Simulation summary

When Nb at the coincidence interface of Mo(110) with Ru(0001) (most stable site, one solute atom per 1.05 nm², matched at 15:16 surface cells, rotated by 24.7°, Ru strained by 3% and 0.9%) is calculated with r²SCAN (remark: an idealized interface, with no sites tried inside the Ru), the shortest Nb-Ru distance from the solute is 2.59 Å, the shortest Nb-Mo distance from the solute is 2.74 Å, the Bader charge of the Nb solute is 0.88 e and the volume of the Voronoi polyhedron around the Nb solute is 16.2 Å^3.